With r2SCAN, we obtain for Na2PrHoS4 (P2/m) an electron m* (∥ b) of 0.49 m0, a m_e* at 7° from a of 0.53 m0 and a m_e* at 7° from the ab-plane normal of 0.81 m0.
With r2SCAN+U, we obtain for NiMn3O8 (R-3m) an in-plane electron effective mass m*_ab of 2.0 m0 and a m_e*[001] of 0.94 m0.